InGaZnO4 (R3m) with P on 11.1% of the Zn sites (1.4×10²¹ cm⁻³), crystal with Ga and Zn in separate layers, periodic array of neutral dopants, at the undoped r2SCAN lattice, site symmetry m, no spin-orbit coupling
functional: TASK on r2SCAN geometries
remark: not checked against measurements; the host is distorted throughout the cell; another form is close in energy, and other methods may prefer it; the valence band edge is ill-defined
calculated mean energy of the second-lowest impurity band in the gap (above the valence band edge): 1.36 eV
calculated bottom of the second-lowest impurity band in the gap (above the valence band edge): 1.20 eV
calculated top of the second-lowest impurity band in the gap (above the valence band edge): 1.41 eV
filling of the second-lowest impurity band in the gap: 100 %
share on P of the second-lowest impurity band in the gap: 32 %
share on P's neighbors of the second-lowest impurity band in the gap: 50 %